interstitial Rh in amorphous Zn2SiO4, total charge +1, sample mean over the set of cells by HSE06 on r2SCAN geometries (remark: not checked against measurements; a learned potential made the glass; a lower path may be missing) -> ΔE‡ for 10 Å migration from the lowest-energy site 2.70 eV
Al3Sc (Pm-3m), L1₂ structure, shear on (001) along [110], all other stresses relaxed by r²SCAN (remark: past the first instability in r2SCAN) -> d_min(Al–Al) at peak stress (neighbor pairs of the unstrained lattice) 2.78 angstrom, longest Al–Al bond length at peak stress (bonds as defined in the unstrained crystal) 3.32 angstrom, shortest interatomic distance d(Al–Sc) at the highest stress for pairs that were neighbours before straining 2.78 angstrom, d_max(Al–Sc) at peak stress over pairs that are neighbors at zero strain 3.32 angstrom